DFT results

At the r2SCAN meta-GGA level, triclinic TiBrCl$_3$ (space group P1) (remark: doubtful: it includes the strain energy of another functional's geometry) shows a mixing enthalpy with respect to C2/c TiCl$_4$ and C2/c TiBr$_4$ of 2.261 meV/atom.
According to r2SCAN meta-GGA, monoclinic TiBr$_3$Cl (space group C2) (remark: doubtful: it includes the strain energy of another functional's geometry) has a mixing enthalpy with respect to C2/c TiCl$_4$ and C2/c TiBr$_4$ of 2.313 meV/atom.